Computed values

1. ZnBeAlPN4 (space group Pna21), (110) surface: DFT (r2SCAN) specific surface energy 1.95 J/m^2
2. (01-18)-oriented rhombohedral ordered GaTe0.375S0.625 surface (space group No. 160): r2SCAN+rVV10 (remark: perhaps lowered by a distortion) specific surface energy 0.46 J/m^2
3. Cu3Nb7O19 (space group P63/m), (10-10) surface: DFT (r2SCAN) specific surface energy 0.95 J/m^2
4. Mg2ReB4F (space group R-3m), (0001) surface: DFT (r2SCAN) specific surface energy 0.25 J/m^2
5. (013)-oriented monoclinic Ir3RhSi2 surface (space group No. 11): DFT (r2SCAN) specific surface energy 2.17 J/m^2
6. (0001)-oriented hexagonal erbium(II) chloride surface (space group No. 194): r2SCAN+rVV10 specific surface energy 0.12 J/m^2
7. (010)-oriented alpha-caustic soda surface: r2SCAN+rVV10 specific surface energy 0.16 J/m^2
8. (01-13)-oriented trigonal Fe14Ca4O25 surface (space group No. 150): r2SCAN+U (remark: may be polar) specific surface energy 1.29 J/m^2
9. (0001)-oriented rhombohedral Sn4InTe2 surface (space group No. 166): DFT (r2SCAN) specific surface energy 0.03 J/m^2
10. (101)-oriented tetragonal Li4C3N2 surface (space group No. 123): DFT (r2SCAN) specific surface energy 0.32 J/m^2
11. Zr4Pt5Sn4 (space group P-43m), (111) surface: DFT (r2SCAN) specific surface energy 1.44 J/m^2
12. SrAl2ThO6 (space group P4/nbm), (111) surface: DFT (r2SCAN) specific surface energy 1.52 J/m^2